Calculated properties

- V_O–S complex near the a-HfO2/a-In3GaZn2O8 interface, 0.1 Å into the amorphous HfO2 from interface 1: TASK (remark: one site in one model; a metastable level in HSE06; the glass itself may hold the carrier; the defect moves or rebonds away from this site; includes a wider rearrangement of the stack; its depth differs with its charge; the same calculation in HSE06 missed its lab check) transition level above valence band of amorphous In3GaZn2O8 (+4/+3) 0.98 eV